First-principles data

Within HSE06, K on C's site in 4H-SiC (space group P63mc) (on the 2b site with 4 Si neighbours at a mean 1.88 Å) is found to have a shortest K–Si bond length, q = +5 of 2.56 Å, a K off-site displacement, q = +5 of 0.05 Å, a shortest K–Si bond length, q = +4 of 2.58 Å, a K off-site displacement, q = +4 of 0.03 Å, a shortest K–Si bond length, q = +3 of 2.60 Å and a K off-site displacement, q = +3 of 0.09 Å.
Within HSE06, interstitial K in GeSi3 (space group P-4m2) (an ordered alloy) is found to have a shortest K–Si bond length, q = +1 of 2.59 Å.